1. monoclinic Cu2 Hf1 Pt2 Zr7 (Cm): PBEsol (remark: doubtful: the cells may differ in a second way, such as a distortion that only some of them made, so their differences needn't come from the stated change) excess enthalpy over a mechanical mixture of Cmmm Hf4PtCu and Cmmm Zr4PtCu -1.561 meV per atom